With PET-OMat-S (machine-learned potential), we obtain for an arsenic dopant on a germanium site (As<sub>Ge</sub>) in tetragonal FeAlGe (space group I4mm) (1 in 9) a substitution energy of 0.31 eV. With r²SCAN+D3(BJ), we obtain for a scandium dopant on a zirconium site (Sc<sub>Zr</sub>) in trigonal ZrRuI<sub>6</sub> (space group P31m) (1 in 6) a substitution energy of -0.15 eV.